{"compound": "O* on Cu(111)", "system": "2.0 O/nm², most stable site", "method": "rev-vdW-DF2", "lowest of the three vibrational frequencies of O (host atoms fixed) [1/cm]": 366, "O vibrational frequency (second highest of three modes, frozen lattice) [1/cm]": 372, "O local vibrational mode (LVM) frequency, highest of three, host frozen [1/cm]": 444}
{"compound": "B20 CoSi(001) / about 10 Å of melt-quenched TiN / B20 CoSi(001) junction", "system": "small samples, N = 3, lowest-energy one taken, film stack named from the bottom layer upward, close-packed directions parallel", "method": "r2SCAN + Landauer transport", "remark": "this method missed its lab check on sharp joins of pure metals; a learned potential made the glass; the film is partly ordered; sensitive to the cell, as the crystal has few channels", "areal resistance [fΩ m²]": 92.1, "mean electron reflectivity [%]": 85.8, "Landauer G/A [×10¹⁵ S/m²]": 0.009317}
{"compound": "a C dangling bond (backed by three Si) near the interface of SiO2 on the polar faces of 4H-SiC", "system": "0.8 Å into the 4H-SiC from interface 2, the C face, (000-1), of 4H-SiC against SiO2, total charge 0, reaction: C-F + H2O → C-OH + HF", "method": "r2SCAN+rVV10 + transition-state theory with a kT/h prefactor", "remark": "one path at one site in one model; an end point may not be fully relaxed; the reactants have a lower arrangement; not checked against measurements", "log10 of the zero-point-energy-corrected forward reaction frequency in Hz (s⁻¹) at 125 °C": -34.2, "log10 of the zero-point-energy-corrected forward reaction frequency in Hz (s⁻¹) at 400 °C": -14.7}
{"compound": "a-HfO2 (6.7 OH/nm²)", "system": "reaction O-H* + HfCp(NMe2)3 → O-Hf(C5H5)(NMe2)2* + HNMe2 (HfCp(NMe2)3 = (cyclopentadienyl)tris(dimethylamido)hafnium), slab cell with a surface area of 1.19 nm²", "method": "ωB97M-V//r2SCAN+rVV10", "remark": "r2SCAN+rVV10 missed its lab check on barriers; a lower path may exist; one patch of a glass that a learned potential made", "E_TS relative to the separated reactants [eV]": -1.81}
{"compound": "amorphous indium-gallium oxide (3:1 In:Ga)", "system": "In atom (neighbours O at 2.08, 2.11, 2.19, 2.23, 2.46 and 2.48 Å; nearest metal Ga at 3.17 Å; 2.74 Å from the defect) at interstitial H (charge +1; as a hydroxyl; nearest metals In at 2.7 Å, In at 2.8 Å, In at 2.8 Å, In at 3.0 Å and In at 3.0 Å)", "method": "HSE06 ΔSCF on r2SCAN geometries", "remark": "not checked against measurements; a learned potential made the glass; includes a lasting rearrangement of the glass; without the cell's charged background, about 0.2 eV higher per unit of positive charge", "ΔE_B(In 3d) with respect to the pristine-film In average [eV]": 0.51}
{"compound": "the reaction AlBr2Cl* → AlBrCl* + Br* on Al-terminated Al3Ti(110)", "method": "rev-vdW-DF2", "remark": "this method missed its lab check", "E_TS − E_IS, with the adsorbed reactant as initial state [eV]": 0.12, "TS energy vs. gas-phase reactant [eV]": -2.04}
{"compound": "gas-phase reaction AlCl2(NEt2) → AlHCl2 + EtN=CHMe", "method": "CCSD(T)//PBE0-D3(BJ)", "remark": "not checked against measurements; the saddle lies below the separated products", "one-step enthalpic barrier at 298 K [kJ/mol]": 144.1}
{"compound": "amorphous indium-zinc oxide (1:5 In:Zn)", "system": "Zn atom (bonded to 4 O; 2.34 Å from the defect) at interstitial H (charge +1; as a hydroxyl; nearest metals Zn at 2.3 Å, Zn at 2.4 Å, Zn at 2.4 Å, Zn at 2.5 Å and Zn at 2.9 Å)", "method": "r2SCAN meta-GGA", "remark": "such values missed their lab check; a learned potential made the glass; includes a lasting rearrangement of the glass", "C_Q (e²qQ/h) of ⁶⁷Zn [MHz]": 21.2, "EFG asymmetry parameter η": 0.46}